Computed values

We ran PET-OMat-S (machine-learned potential) on hexagonal GdHgGa [P6₃/mmc, hexagonal] (ε_[11̄00] = +1%, uniaxial) and found that its volume is 23 Å3/atom. When wolframite-type magnesium tungsten oxide [P2/c, monoclinic] is calculated with LDA, the calculated minimum direct energy gap is 3.463 eV. Measurements on it find a band gap of 4.06 eV (wolframite, direct, optical absorption). We ran HSE06+D3 on carbon dioxide-III (under uniaxial strain of +2.4% in the [100] direction, other dimensions fixed) and found that its calculated band-gap energy is 8.3 eV. We ran SevenNet-0 (machine-learned potential) on monoclinic Ag₄Ba₂SrCaBi₄ [C2/m, monoclinic] and found that its enthalpy of formation is -0.6 eV atom⁻¹. When orthorhombic V₆Cu₃Ag [Amm2, orthorhombic] ((100)-plane biaxial strain: -1%) is calculated with GGA-PBEsol, the density of states N(E) averaged over approximately EF ± 0.2 eV is 0.770 states/eV per atom, the total energy per atom referenced to zero strain is 2.685 meV per atom and the average in-plane stress (tensile positive) is -3.460 GPa. We ran HSE06 on orthorhombic lutetium monogermanide (LuGe) [Cmcm, orthorhombic] and found that its compression modulus is 87 GPa. When tetragonal perovskite strontium tin oxide (ε_[110] = -3.6%, uniaxial) is calculated with HSE06, the average strain perpendicular to the loading direction is 0.893 %. When cubic Sr₂ScRuO₆ [Fm3̄m, cubic] is calculated with HSE06 (remark: not the ground state), the net magnetization is 0.3 μB/atom. We ran GGA-PBEsol on tetragonal Mn₄Ni₅ [I4/mmm, tetragonal] ((001)-plane biaxial strain: -1.5%) (remark: not the ground state) and found that its lattice constant a is 7.362 angstrom, its length of lattice vector c is 3.664 angstrom, its volumetric mass density is 8.585 g cm⁻³, its mean nearest-neighbour (NN) spacing is 2.405 angstrom, its smallest first-neighbour distance of nickel is 2.379 angstrom and its distance from nickel to the furthest atom in its first coordination sphere is 2.539 angstrom. When tetragonal Ru₃PtNiAl₅ [P4mm, tetragonal] is calculated with HSE06, the enthalpy of formation is -1.0 eV atom⁻¹. When orthorhombic MgCd₃Ti₄Bi₄ [Amm2, orthorhombic] is calculated with GGA-PBEsol, the volume is 22 Å3/atom. When tetragonal Sr₂SiPtO₆ [I4/m, tetragonal] is calculated with GGA-PBEsol, the arithmetic mean of the Voigt and Reuss shear moduli is 70.27 GPa, the Hill-averaged Young's modulus is 187.6 GPa, the C11 is 327.2 GPa, the C12 is 120.7 GPa and the C13 is 146.1 GPa. We ran HSE06+D3(BJ) on orthorhombic gallium oxide bromide (GaOBr) [Pmmn, orthorhombic] (remark: doubtful) and found that its directionally averaged hole effective mass (harmonic mean) is 1.204 mₑ. When trigonal Al₃PAsSb [P3m1, trigonal] is calculated with GGA-PBEsol, the electron effective mass m* is 0.33 mₑ. When cubic RbMnC₃N₃ [Fm3̄m, cubic] (using the CsMnC₃N₃ cell parameters) is calculated with r²SCAN, the calculated band-gap energy is 0.0 eV. We ran GGA-PBEsol on tetragonal Fe₆GaTl [P4/mmm, tetragonal] and found that its enthalpy of formation is 0.1 eV atom⁻¹.